6H-SiC, starting from P63mc structure 2 by PBEsol → relative energy vs. the sphalerite-type polymorph -1.11 meV per atom
BN (#187), initial structure: P-6m2 by GFN1-xTB (tight binding) → relative energy vs. the sphalerite-type polymorph 116.3 meV per atom
rock-salt CdS (#225) by PBE → relative energy vs. the sphalerite-type polymorph 140.0 meV per atom
rock-salt ZnS (#225) by PBEsol → relative energy vs. the sphalerite-type polymorph 271.4 meV per atom
ZnSe (#194) by r2SCAN+rVV10 (remark: doubtful: it includes the strain energy of another functional's geometry) → relative energy vs. the sphalerite-type polymorph 303.8 meV per atom
BP (P63/mmc) by SevenNet-l3i5 (machine-learned potential) (remark: doubtful: it relaxed to a cell whose proportions differ from the given one's by over 8%) → relative energy vs. the sphalerite-type polymorph 1182 meV per atom
wurtzite CdTe by PBEsol → relative energy vs. the sphalerite-type polymorph 4.02 meV per atom
CdSe (#225) by r²SCAN → relative energy vs. the sphalerite-type polymorph 106.6 meV per atom